DFT results

According to r2SCAN, IrAl (CsCl prototype), Σ5 (310)[001] symmetric tilt GB, Ru on Al site (Al-site substitution, d = 1.3 Å from the GB plane, GB area per solute 0.85 nm²) (remark: not checked against measurements) has an E_seg vs. substitutional solute in bulk IrAl (E_seg < 0: segregation favored) of -1.28 eV.